Computed values

| crystal | system | functional | remark | result |
|---|---|---|---|---|
| a free-standing (111) film of 10 cation layers cut from monoclinic (P21/c) HfO2 | bare | r2SCAN+rVV10 | not checked against measurements | spacing between cation layers 1 and 2 (counted from the surface, mean of both faces) 2.803 Å; spacing between cation layers 2 and 3 (counted from the surface, mean of both faces) 2.814 Å; spacing between cation layers 3 and 4 (counted from the surface, mean of both faces) 2.812 Å; spacing between cation layers 4 and 5 (counted from the surface, mean of both faces) 2.810 Å; spacing between cation layers 5 and 6 (counted from the surface, mean of both faces) 2.810 Å |
| freestanding ZrO2 membrane with (011) faces and 7 cation layers, derived from the polar oIII polymorph (Pca2_1) | bare slab, polar direction along c | r2SCAN+rVV10 | not checked against measurements; it may have no barrier to the lower form; only metastable | spacing between cation layers 1 and 2 (counted from the polarization's positive face) 1.358 Å; spacing between cation layers 2 and 3 (counted from the polarization's positive face) 2.047 Å; spacing between cation layers 3 and 4 (counted from the polarization's positive face) 1.760 Å; spacing between cation layers 4 and 5 (counted from the polarization's positive face) 1.759 Å; spacing between cation layers 5 and 6 (counted from the polarization's positive face) 1.956 Å; spacing between cation layers 6 and 7 (counted from the polarization's positive face) 1.511 Å |
| M-phase (P21/c) Hf0.5Zr0.5O2 (-111) film with 5 layers of metal ions and vacuum on both sides | clean slab, biaxial strain ε = -3%, Hf planes alternating with Zr planes | r2SCAN+rVV10 | not checked against measurements | spacing between cation layers 1 and 2 (counted from the face with the higher vacuum level) 3.202 Å; spacing between cation layers 2 and 3 (counted from the face with the higher vacuum level) 3.197 Å; spacing between cation layers 3 and 4 (counted from the face with the higher vacuum level) 3.198 Å; spacing between cation layers 4 and 5 (counted from the face with the higher vacuum level) 3.204 Å |